Calculated properties

Task: estimate the r2SCAN meta-GGA result for InP (F-43m) (in shear on (111) along [1-10], other stresses relaxed).
Answer: minimum In–P distance at maximum stress among atoms that are neighbors in the unstrained crystal 2.53 Å and max. In-P interatomic distance at max. stress (zero-strain neighbor list) 2.63 Å